Crystal	Symmetry	Theory	ΔE$_{f}$ [eV atom⁻¹]
Al$_{3}$NiSc$_{2}$	R$\bar{3}$m	HSE06	-0.6